DFT results

The point defect Va(Sb)× (4-fold site) in LaIrRhSb₂ (space group #129) (30-atom cell) was studied in DFT (PBEsol), where its DOS within ~0.4 eV of EF equals 0.673 states/eV per atom.